| compound | theory | shortest bond from adsorbate C to surface Al [Å] | C-H bond length within the adsorbate [Å] |
|---|---|---|---|
| CH2 adsorbed on the Al-terminated RuAl(100) surface | rev-vdW-DF2 | 2.03 | 1.11 |